Computed values

r²SCAN predicts that tetragonal Ga₄Ir₃Co (I4/mmm, no. 139) has a G of 68.5 GPa, an elastic modulus of 186 GPa, a ν of 0.36, a crystal density of 14.1 g/cm^3, a bulk modulus of elasticity of 222 GPa and a universal anisotropy index A^U of 0.75. r2SCAN+rVV10 gives monoclinic SnCsSbS₃ (P2₁/m, no. 11) a volume of 29 Å³/atom.